Task: estimate the r2SCAN+rVV10 result for CdNb2O6 (cadmium metaniobate) (C2/m).
Answer: mass per unit volume 5.52 g/cm³, signed distance to the hull of all other phases (positive above) 28 meV atom⁻¹ and cohesion energy 6.17 eV/atom
Measurements on CdNb2O6 (Pbcn) find a density of 5.93 g/cm³ (single crystal, 290 K).

Q: What does DFT-r2SCAN give for ScVNi2Sb2 (I-42d)?
A: The mass per unit volume is 7.06 g/cm³, the signed distance to the hull of all other phases (positive above) is 44 meV atom⁻¹, the cohesion energy is 4.43 eV/atom and the Fermi-level density of states is 0.46 per eV per atom.

Task: estimate the DFT-r2SCAN result for half-Heusler TiNiGe (F-43m).
Answer: mass per unit volume 6.71 g/cm³, signed distance to the hull of all other phases (positive above) -140 meV atom⁻¹ and cohesion energy 5.15 eV/atom
Measurements on TiNiGe (NiTiSi type, Pnma) find a density of 7.11 g/cm³ (293 K, X-ray density, X-ray diffraction).

Task: estimate the DFT-r2SCAN result for LiNiZnSi (F-43m).
Answer: mass per unit volume 5.70 g/cm³, signed distance to the hull of all other phases (positive above) 57 meV atom⁻¹, cohesion energy 3.41 eV/atom and Fermi-level density of states 0.25 per eV per atom

Q: What does r2SCAN+rVV10 give for RaSrAt4 (Pm)?
A: The mass per unit volume is 6.42 g/cm³ and the signed distance to the hull of all other phases (positive above) is 39 meV atom⁻¹.

Q: What does DFT-r2SCAN give for CaRhTeO6 (P312)?
A: The mass per unit volume is 5.22 g/cm³, the signed distance to the hull of all other phases (positive above) is 15 meV atom⁻¹ and the cohesion energy is 4.59 eV/atom.

Task: estimate the DFT-r2SCAN result for UCo2Ge2 (C2/m).
Answer: mass per unit volume 10.60 g/cm³, signed distance to the hull of all other phases (positive above) 64 meV atom⁻¹, cohesion energy 4.88 eV/atom and Fermi-level density of states 0.71 per eV per atom

Task: estimate the r2SCAN+rVV10 result for K2CoSe2 (Ibam).
Answer: mass per unit volume 3.48 g/cm³, signed distance to the hull of all other phases (positive above) -55 meV atom⁻¹ and cohesion energy 3.44 eV/atom

Q: What does DFT-r2SCAN give for La2Cu9Cd8 (R-3m)?
A: The mass per unit volume is 8.57 g/cm³, the cohesion energy is 2.81 eV/atom and the Fermi-level density of states is 0.40 per eV per atom.

Task: estimate the DFT-r2SCAN result for CuNbO3 (C2/m).
Answer: mass per unit volume 4.93 g/cm³ and cohesion energy 5.91 eV/atom

Task: estimate the r2SCAN+rVV10 result for K2SiSe4 (C2/m).
Answer: mass per unit volume 3.35 g/cm³, signed distance to the hull of all other phases (positive above) 16 meV atom⁻¹ and cohesion energy 3.47 eV/atom

Q: What does DFT-r2SCAN give for NaMnNi2P2 (P-3m1)?
A: The mass per unit volume is 4.78 g/cm³, the signed distance to the hull of all other phases (positive above) is 76 meV atom⁻¹, the cohesion energy is 3.95 eV/atom and the Fermi-level density of states is 0.32 per eV per atom.

Task: estimate the r2SCAN+U result for BaCoSiO4 (barium cobalt orthosilicate) (P1).
Answer: mass per unit volume 4.53 g/cm³

Task: estimate the DFT-r2SCAN result for BaMn3CuP3 (Cmmm).
Answer: mass per unit volume 5.08 g/cm³ and cohesion energy 4.00 eV/atom

Q: What does DFT-r2SCAN give for Ba2ZnGe3 (P6/mmm)?
A: The mass per unit volume is 5.63 g/cm³ and the Fermi-level density of states is 0.36 per eV per atom.

Q: What does DFT-r2SCAN give for delafossite AgTaN2 (R-3m)?
A: The mass per unit volume is 9.79 g/cm³, the signed distance to the hull of all other phases (positive above) is 232 meV atom⁻¹ and the cohesion energy is 5.72 eV/atom.